First-principles data

Crystal & Symmetry & Theory & Result \\
\hline
Al$_{2}$CuRh & #123 & r²SCAN & worst-axis ρ$_{0λ}$ 14.2 ×10⁻¹⁶ Ω m² \\
IrNiLaGe$_{2}$ & #129 & r²SCAN & K$_{0}$ 141 GPa \\
BaIr4B4 & P42/n & r²SCAN & ε″ (interband, 3 eV) 16; ε″ (interband, 5 eV) 9.1 \\
CoHoGe$_{2}$ & #63 & r²SCAN & absorption cross section per unit volume of a small sphere in water from 400 to 700 nm 15 μm²/μm³; absorption cross section per unit volume of a small sphere in water from 700 to 1350 nm 8.1 μm²/μm³ \\
Ni$_{2}$Mg$_{3}$Si$_{4}$ & #12 & r²SCAN & C$_{46}$ -13.1 GPa \\
Ca3LaNi2 & C2/m & r²SCAN+rVV10 & C$_{44}$ 16.6 GPa; C$_{55}$ 12.3 GPa; C$_{66}$ 12.1 GPa; C$_{15}$ 4.2 GPa; C$_{25}$ -3.0 GPa; C$_{35}$ 2.3 GPa \\
Sr$_{3}$Te$_{2}$S & #164 & r²SCAN+rVV10 shifted to the HSE06 gap & n(0) 2.27; ε$_{∞}$ 5.14; 589 nm refractive index 2.41; long-wavelength Δn 0.012; birefringence (λ = 589 nm) 0.007; threshold energy for direct absorption of 1 per micrometer 3.13 eV \\
PbTc(PO4)2 & C2/m & r²SCAN shifted to the HSE06 gap & n(0) 1.91; ε$_{∞}$ 3.66; 589 nm refractive index 1.96; long-wavelength Δn 0.057; birefringence (λ = 589 nm) 0.062; V$_{d}$ 24 \\